HSE06 gives O vacancy with added S near the amorphous SiO2/amorphous InGaZnO4 interface (model 2) (distance from interface 1 into the amorphous SiO2: 0.4 Å) (remark: one site in one model; includes a wider rearrangement of the stack; the defect moves or rebonds away from this site; not checked against measurements) a binding energy (positive if bound) relative to a free S atom (charge +2 before and after) of 3.55 eV and a binding energy (positive if bound) relative to a free S atom (Fermi level at the VBM of amorphous InGaZnO4) of 4.51 eV.